First-principles data

formula & symmetry & functional & remark & result \\
\hline
monoclinic NbVS4 (niobium vanadium sulfide) & Pm & r2SCAN+rVV10 shifted to the HSE06 gap & - & calculated absorption onset energy minus bandgap 0.02 eV; direct absorption onset at α = 10 μm⁻¹ 1.17 eV; coefficient of direct absorption for 589 nm light 18 per μm; photovoltaic efficiency limit of a 0.5 μm film from direct optical transitions 30.9 % \\
K3Bi5Cu2S10 & Pnnm & r2SCAN shifted to the HSE06 gap + spin-orbit coupling & - & calculated absorption onset energy minus bandgap 0.09 eV; direct absorption onset at α = 10 μm⁻¹ 2.17 eV; coefficient of direct absorption for 589 nm light 5.9 per μm; photovoltaic efficiency limit of a 0.5 μm film from direct optical transitions 29.7 % \\
rhombohedral CdThAsN & R-3m & r2SCAN shifted to the HSE06 gap & - & calculated absorption onset energy minus bandgap 0.56 eV; direct absorption onset at α = 10 μm⁻¹ 2.77 eV; coefficient of direct absorption for 589 nm light 2.6 per μm; photovoltaic efficiency limit of a 0.5 μm film from direct optical transitions 18.8 % \\
monoclinic Ca2BiRhO6 (calcium bismuth rhodium oxide) & P21/c & r2SCAN shifted to the HSE06 gap & - & calculated absorption onset energy minus bandgap 0.09 eV; direct absorption onset at α = 10 μm⁻¹ 1.97 eV; coefficient of direct absorption for 589 nm light 28 per μm; photovoltaic efficiency limit of a 0.5 μm film from direct optical transitions 28.0 % \\
rhombohedral ZnDyPO & R-3m & r2SCAN shifted to the HSE06 gap & 4f levels left out & calculated absorption onset energy minus bandgap 0.76 eV; direct absorption onset at α = 10 μm⁻¹ 3.39 eV; coefficient of direct absorption for 589 nm light 0.057 per μm; photovoltaic efficiency limit of a 0.5 μm film from direct optical transitions 8.5 % \\
tetragonal AgGaSnSe4 (silver gallium tin selenide) & I-4 & r2SCAN+rVV10 shifted to the HSE06 gap & - & calculated absorption onset energy minus bandgap 0.03 eV; direct absorption onset at α = 10 μm⁻¹ 2.43 eV; coefficient of direct absorption for 589 nm light 4.8 per μm; photovoltaic efficiency limit of a 0.5 μm film from direct optical transitions 26.8 % \\
monoclinic In2Ta3Cl9 (indium tantalum chloride) & C2/m & r2SCAN+rVV10 shifted to the HSE06 gap & - & calculated absorption onset energy minus bandgap 0.15 eV; direct absorption onset at α = 10 μm⁻¹ 1.91 eV; coefficient of direct absorption for 589 nm light 45 per μm; photovoltaic efficiency limit of a 0.5 μm film from direct optical transitions 18.1 % \\
monoclinic Ag2Gd2TeSe3 & Cm & r2SCAN+rVV10 shifted to the HSE06 gap & - & calculated absorption onset energy minus bandgap 0.53 eV; direct absorption onset at α = 10 μm⁻¹ 2.54 eV; coefficient of direct absorption for 589 nm light 1.6 per μm; photovoltaic efficiency limit of a 0.5 μm film from direct optical transitions 16.1 % \\
K2PbPuSe4 & P2/m & r2SCAN+rVV10 shifted to the HSE06 gap & - & calculated absorption onset energy minus bandgap 0.34 eV; direct absorption onset at α = 10 μm⁻¹ 1.78 eV; coefficient of direct absorption for 589 nm light 6.9 per μm; photovoltaic efficiency limit of a 0.5 μm film from direct optical transitions 18.0 % \\
LuTeI & P3m1 & r2SCAN+rVV10 shifted to the HSE06 gap & - & calculated absorption onset energy minus bandgap 0.75 eV; direct absorption onset at α = 10 μm⁻¹ 3.29 eV; coefficient of direct absorption for 589 nm light 0.00 per μm; photovoltaic efficiency limit of a 0.5 μm film from direct optical transitions 1.7 % \\
Y6TaO12 & R-3 & r2SCAN shifted to the HSE06 gap & - & calculated absorption onset energy minus bandgap 0.04 eV; direct absorption onset at α = 10 μm⁻¹ 1.82 eV; photovoltaic efficiency limit of a 0.5 μm film from direct optical transitions 27.6 % \\
KCr2Cl6 & P-31m & r2SCAN+U+rVV10 shifted to the HSE06 gap & - & calculated absorption onset energy minus bandgap 0.03 eV; direct absorption onset at α = 10 μm⁻¹ 0.62 eV; coefficient of direct absorption for 589 nm light 0.00 per μm \\
orthorhombic CuAsSe2 & Pnma & r2SCAN+rVV10 shifted to the HSE06 gap & - & calculated absorption onset energy minus bandgap 0.01 eV; direct absorption onset at α = 10 μm⁻¹ 1.28 eV; coefficient of direct absorption for 589 nm light 38 per μm; photovoltaic efficiency limit of a 0.5 μm film from direct optical transitions 30.1 % \\
rhombohedral GdH2Br & R-3m & r2SCAN+rVV10 shifted to the HSE06 gap & - & calculated absorption onset energy minus bandgap 0.45 eV; direct absorption onset at α = 10 μm⁻¹ 3.39 eV; coefficient of direct absorption for 589 nm light 0.00 per μm; photovoltaic efficiency limit of a 0.5 μm film from direct optical transitions 4.4 % \\
monoclinic C10H8Cl2Cu2N2 & P21/c & r2SCAN+rVV10 shifted to the HSE06 gap & - & calculated absorption onset energy minus bandgap 0.30 eV; direct absorption onset at α = 10 μm⁻¹ 2.27 eV; coefficient of direct absorption for 589 nm light 0.00 per μm; photovoltaic efficiency limit of a 0.5 μm film from direct optical transitions 14.4 % \\
triclinic Fe3Ga2Si3 (iron gallium silicide) & P-1 & r2SCAN shifted to the HSE06 gap & - & calculated absorption onset energy minus bandgap 0.37 eV; direct absorption onset at α = 10 μm⁻¹ 0.90 eV; coefficient of direct absorption for 589 nm light 46 per μm; photovoltaic efficiency limit of a 0.5 μm film from direct optical transitions 5.5 % \\
orthorhombic HgCuSeBr & Pmma & r2SCAN+rVV10 shifted to the HSE06 gap & - & calculated absorption onset energy minus bandgap 0.20 eV; direct absorption onset at α = 10 μm⁻¹ 2.68 eV; coefficient of direct absorption for 589 nm light 2.6 per μm; photovoltaic efficiency limit of a 0.5 μm film from direct optical transitions 19.9 % \\
rhombohedral K3LiU3S8 (potassium lithium uranium sulfide) & R-3m & r2SCAN+rVV10 shifted to the HSE06 gap & - & calculated absorption onset energy minus bandgap 0.05 eV; direct absorption onset at α = 10 μm⁻¹ 2.44 eV; coefficient of direct absorption for 589 nm light 0.00 per μm; photovoltaic efficiency limit of a 0.5 μm film from direct optical transitions 14.3 % \\
orthorhombic LiNiSnO4 (lithium nickel tin oxide) & Imma & r2SCAN+U shifted to the HSE06 gap & - & calculated absorption onset energy minus bandgap 0.33 eV; direct absorption onset at α = 10 μm⁻¹ 2.45 eV; coefficient of direct absorption for 589 nm light 0.00 per μm; photovoltaic efficiency limit of a 0.5 μm film from direct optical transitions 12.3 % \\
monoclinic KCo5S8 (potassium cobalt sulfide) & C2/m & r2SCAN shifted to the HSE06 gap & - & calculated absorption onset energy minus bandgap 0.32 eV; direct absorption onset at α = 10 μm⁻¹ 1.64 eV; coefficient of direct absorption for 589 nm light 44 per μm; photovoltaic efficiency limit of a 0.5 μm film from direct optical transitions 22.7 % \\
orthorhombic intermetallic Na2MgZnBi2 & Ibam & r2SCAN+rVV10 shifted to the HSE06 gap & - & calculated absorption onset energy minus bandgap 0.24 eV; direct absorption onset at α = 10 μm⁻¹ 1.56 eV; coefficient of direct absorption for 589 nm light 27 per μm; photovoltaic efficiency limit of a 0.5 μm film from direct optical transitions 11.8 % \\
triclinic PdSBr2 & P-1 & r2SCAN+rVV10 shifted to the HSE06 gap & - & calculated absorption onset energy minus bandgap 0.25 eV; direct absorption onset at α = 10 μm⁻¹ 2.59 eV; coefficient of direct absorption for 589 nm light 0.00 per μm; photovoltaic efficiency limit of a 0.5 μm film from direct optical transitions 13.0 % \\
monoclinic Bi4MnS7 (bismuth manganese sulfide) & C2/m & r2SCAN shifted to the HSE06 gap & - & calculated absorption onset energy minus bandgap 0.57 eV; direct absorption onset at α = 10 μm⁻¹ 2.56 eV; coefficient of direct absorption for 589 nm light 0.34 per μm; photovoltaic efficiency limit of a 0.5 μm film from direct optical transitions 14.3 % \\
monoclinic Tl2MnPdBr6 (thallium manganese palladium bromide) & C2/m & r2SCAN+U+rVV10 shifted to the HSE06 gap & - & calculated absorption onset energy minus bandgap 0.02 eV; direct absorption onset at α = 10 μm⁻¹ 2.45 eV; coefficient of direct absorption for 589 nm light 4.0 per μm; photovoltaic efficiency limit of a 0.5 μm film from direct optical transitions 23.0 % \\
rhombohedral Li3PuSe3 (lithium plutonium selenide) & R-3 & r2SCAN shifted to the HSE06 gap & - & calculated absorption onset energy minus bandgap 0.09 eV; direct absorption onset at α = 10 μm⁻¹ 4.05 eV; coefficient of direct absorption for 589 nm light 0.00 per μm; photovoltaic efficiency limit of a 0.5 μm film from direct optical transitions 7.7 % \\
monoclinic La3PO3 & C2/m & r2SCAN shifted to the HSE06 gap & - & calculated absorption onset energy minus bandgap 0.11 eV; direct absorption onset at α = 10 μm⁻¹ 2.37 eV; photovoltaic efficiency limit of a 0.5 μm film from direct optical transitions 21.4 % \\
Ca4Bi2O & I4/mmm & r2SCAN shifted to the HSE06 gap + spin-orbit coupling & - & calculated absorption onset energy minus bandgap 0.34 eV; direct absorption onset at α = 10 μm⁻¹ 1.91 eV; coefficient of direct absorption for 589 nm light 13 per μm; photovoltaic efficiency limit of a 0.5 μm film from direct optical transitions 20.6 % \\
orthorhombic antiperovskite Sr3SiO & - & r2SCAN+rVV10 shifted to the HSE06 gap & - & calculated absorption onset energy minus bandgap 0.05 eV; direct absorption onset at α = 10 μm⁻¹ 1.37 eV; coefficient of direct absorption for 589 nm light 24 per μm; photovoltaic efficiency limit of a 0.5 μm film from direct optical transitions 22.8 % \\
tetragonal CaAl2Te4 (calcium aluminum telluride) & I422 & r2SCAN+rVV10 shifted to the HSE06 gap & - & calculated absorption onset energy minus bandgap 0.89 eV; direct absorption onset at α = 10 μm⁻¹ 3.20 eV; coefficient of direct absorption for 589 nm light 0.00 per μm; photovoltaic efficiency limit of a 0.5 μm film from direct optical transitions 4.4 % \\
NbAtCl3 & Immm & r2SCAN+rVV10 shifted to the HSE06 gap & - & calculated absorption onset energy minus bandgap 0.34 eV; direct absorption onset at α = 10 μm⁻¹ 2.83 eV; coefficient of direct absorption for 589 nm light 0.50 per μm; photovoltaic efficiency limit of a 0.5 μm film from direct optical transitions 16.9 % \\
orthorhombic AuYBaSeS2 & Cmcm & r2SCAN+rVV10 shifted to the HSE06 gap & - & calculated absorption onset energy minus bandgap 0.18 eV; direct absorption onset at α = 10 μm⁻¹ 3.42 eV; coefficient of direct absorption for 589 nm light 0.00 per μm; photovoltaic efficiency limit of a 0.5 μm film from direct optical transitions 11.5 % \\
trigonal NiCdIO6 & P-31c & r2SCAN shifted to the HSE06 gap & - & calculated absorption onset energy minus bandgap 0.16 eV; direct absorption onset at α = 10 μm⁻¹ 2.61 eV; coefficient of direct absorption for 589 nm light 0.00 per μm; photovoltaic efficiency limit of a 0.5 μm film from direct optical transitions 9.0 % \\